Task: estimate the r2SCAN+rVV10 result for the etch step (*Si)3Si(CH3) + HF(g) + HF(g) → (*Si)3SiF + CH4(g) + HF(g) (HF replacing CH3, with a second HF as the proton's relay) on CH$_3$-functionalized silicon (111) with a single Si-CH$_3$ bond at each outermost atom (cell area 1.15 nm²).
Answer: lower-bound value of the transition structure's imaginary frequency 822 cm⁻¹

Q: What does r2SCAN ΔSCF on r2SCAN+rVV10 geometries give for a surface Zr atom (bonded to 6 O, and to O of the adsorbate; 1.3 Å below the adsorbate-free surface's top heavy atom) beside intact adsorbed H2O2 on pristine (-111) facet of m-ZrO$_2$ (surface coverage 0.75 nm⁻²) (remark: its lab check passed, but had no case like this; its calibration, in a metal, may not carry over; at best metastable, as a reacted form is lower; less sure for a transition metal in a compound)?
A: The Zr 3d5/2 binding energy (referenced to the vacuum level of the adsorbate-free surface, calibrated to one measured line) is 186.73 eV.

Q: What does PBEsol ΔSCF on r2SCAN+rVV10 geometries give for an Al atom (bonded to 3 O of the surface) of the adsorbed product of the step O-H* + (O)2AlMe* → (O)3Al* + CH4 (earlier: AlMe3 monomer binds at O-H and loses Me as CH4, then the grafted group loses Me as CH4 to another O-H) on amorphous SiO$_2$ with 4.1 OH groups/nm² (surface coverage 0.69 nm⁻²) (remark: its lab check passed, but had no case like this; one small patch, and a learned potential made the glass; the surface is metastable, as it has a lower form; its calibration, in a metal, may not carry over; the product may have lower forms)?
A: The Al 2p3/2 binding energy (referenced to the vacuum level of the adsorbate-free surface, calibrated to one measured line) is 81.49 eV.

Task: estimate the r²SCAN result for a Ga atom (bonded to 4 O; 3.31 Å from the defect) at an O vacancy holding one H (charge -1; as H on metal; the missing O was bonded to 2 Ga and 1 Zn; nearest metals Ga at 1.2 Å, Ga at 1.7 Å, Zn at 2.7 Å, Ga at 3.5 Å and Zn at 3.6 Å) in a-Ga-Zn-O (cation ratio Ga:Zn = 1:1) (remark: such values missed their lab check; a learned potential made the glass; metals trap two of the electrons; the sign means little, as η is near 1).
Answer: ⁷¹Ga C_Q -14.0 MHz and asymmetry parameter η of the electric field gradient tensor 0.95

Q: What does one-shot HSE06 on r2SCAN+rVV10 orbitals and geometries give for a free-standing (-101) film of 8 cation layers cut from monoclinic (P21/c) HfO2 (with 3 H2O taken up on each face per 35 Å² cell) (remark: not checked against measurements; sensitive to the arrangement of H; the k-mesh can miss a band edge)?
A: The electron affinity measured from the bulk E$_C$ to the mean of the two surface vacuum levels is 1.29 eV.

Task: estimate the HSE06 result for a regular Al–O bond in the interfacial region of Al$_2$O$_3$ on 4H-SiC(0001) (1.3 Å into the amorphous Al2O3 from interface 1, the Si face, (0001), of 4H-SiC against Al2O3, total charge 0, reaction: Al-O + H2 → Al-H + H-O) (remark: one path at one site in one model; the bonds that change differ from those named; not checked against measurements).
Answer: initial-state energy on the reaction path, measured from the bare neutral site and isolated H$_2$ 0.63 eV, TS energy referenced to the separated reactants, neutral site and gas-phase H$_2$ 1.87 eV and E$_{FS}$ − E(site⁰) − E(H$_2$, gas) 1.45 eV

Q: What does r2SCAN+rVV10 on rescaled rev-vdW-DF2 geometries give for Sc substituting for one Co atom at a depth of 0.2 Å in Al/Co-terminated CoAl(110) (Sc displaced from the lattice site after relaxation) (remark: the same calculation in rev-vdW-DF2 missed its lab check on pure metals; the slab may have a lower magnetic state)?
A: The Sc-for-Co substitutional energy E$_{subst}$ (reference states: pure solid Sc, pure ferromagnetic solid Co) is -0.39 eV and the segregation energy ΔE$_{seg}$ referenced to a like site 4.1 Å beneath the surface (negative values favour this site) is -2.82 eV.

Q: What does ωB97X-D3(BJ) give for the exit-channel complex of the protolysis Ni(CH$_2$CHCH$_2$)$_2$(g) + CH$_3$CH$_2$OH(g) → Ni(CH$_2$CHCH$_2$)(CH$_3$CH$_2$O)(g) + CH$_3$CHCH$_2$(g) (multiplicity = 1)?
A: The H-C bond distance (bond that forms during the reaction) is 1.10 Å and the Mayer bond order (MBO) of the H–C bond created during the reaction is 0.95.

Q: What does rev-vdW-DF2 give for penetration of atomic fluorine into the scandium-terminated (010) surface of ScSi (axes c < a < b, the most weakly bound atom of an adsorbed layer of 5.2 F atoms/nm² (3 per cell), with the others left on the surface, from its most stable site up to 2.15 Å deep to that 2.15 to 4.3 Å deep) (remark: not checked against measurements; not the effective barrier, as the route passes a lower minimum that would trap the atom)?
A: The saddle-point energy relative to the initial site, ZPE not included is 0.21 eV.

Task: estimate the r²SCAN result for a Zn atom (bonded to 4 O; 3.44 Å from the defect) at an O vacancy holding two H (charge +2; as one H on metal and a hydroxyl; the missing O was bonded to 1 Ga and 3 Zn; nearest metals Ga at 1.7 Å, Zn at 2.1 Å, Zn at 2.1 Å, Zn at 2.3 Å and Zn at 3.4 Å) in amorphous Ga-Zn oxide (Ga:Zn = 1:5) (remark: such values missed their lab check; a learned potential made the glass; the sign means little, as η is near 1).
Answer: ⁶⁷Zn quadrupole coupling constant (C_Q) -14.5 MHz and asymmetry parameter η of the electric field gradient tensor 0.97

Task: estimate the HSE06 on r2SCAN geometries result for a Zn atom (bonded to 4 O; to 5 O without the defect; 2.21 Å from the defect) at an O vacancy (charge +2; the missing O was bonded to 3 In and 1 Zn; nearest metals In at 2.0 Å, Zn at 2.2 Å, In at 2.4 Å, In at 2.5 Å and In at 3.5 Å) in a-In-Zn-O (cation ratio In:Zn = 1:1) (remark: such values missed their lab check; a learned potential made the glass).
Answer: ⁶⁷Zn quadrupole coupling constant (C_Q) 21.1 MHz

Q: What does r2SCAN+rVV10 give for the reaction O-GaEt2* + O3 → O-GaEt(OOOEt)* (oxidant's insertion; following O-H* + GaEt3 → O-GaEt2* + C2H6; the grafted Ga is bonded to one O and one OH of the surface) on hydroxylated beta-Ga$_2$O$_3$ (010) surface with 5.8 terminal and 5.8 bridging OH groups per square nanometre (1.37 nm² supercell)?
A: The ΔZPE of reaction (separated reactants → product) is 0.16 eV.